First-principles data

HSE predicts that a (110)-oriented surface of MgHfZrAg (P4mm) (4.5 Å film) has a work function Φ of 3.52 eV.

GGA-PBEsol gives a (100) slab of CaAuZn3 (about 8 Å thick, with Pt for the outermost Au) a calculated E_g of 0.00 eV.

r²SCAN gives nickel on the silicon site (Ni_Si) in zinc metasilicate (ZnSiO3) (Ibam) (1 in 8) a net spin magnetic moment per cell of 4 μ_B and a largest on-site spin moment of 2.080 μ_B.

HSE predicts that a neutral missing phosphorus atom (v_P) (site 2 of 4) in ordered InP0.5As0.5 (Cm) (32-atom cell, from the pure elements) (remark: doubtful: it includes the strain energy of another functional's geometry) has a formation energy E_f of 2.88 eV.

r2SCAN+rVV10 gives PbClI (P4/nmm) a calculated minimum direct band gap of 3.078 eV.

EAM (force field) gives Fe2Co3 (R-3m) an atomic volume of 11.3 Å^3/atom.

r²SCAN predicts that molybdenum on the iron site (Mo_Fe) in L12 FePd3 (Pm-3m) (1 in 8) (remark: doubtful) has a net spin magnetic moment per cell of 32.69 μ_B.

HSE predicts that a neutral silver-on-magnesium antisite defect (Ag_Mg) in MgPd2Ag (P4/mmm) (32-atom cell) has a DOS within ~0.4 eV of E_F of 0.226 states/eV per atom.